First-principles data

| Crystal | Space group | Functional | Result |
|---|---|---|---|
| Sc4MnSi4 | C2/m | GGA-PBE | magnetic moment 0.00 μB/atom |
| ZrIr$_{2}$ | Fd$\bar{3}$m, no. 227 | r²SCAN | density ρ 15.69 g/cm3; energy above the lowest-energy combination of other phases 114 meV per atom; cohesive energy per atom 7.39 eV per atom; total density of states (TDOS) at E$_{F}$ 0.88 per eV per atom |
| Sr2NbO3N | I4mm | r²SCANh | formation energy from the elements -2.65 eV per atom |
| Rb2Co3As2O9 | C2 | r²SCAN | formation energy from the elements -1.40 eV per atom |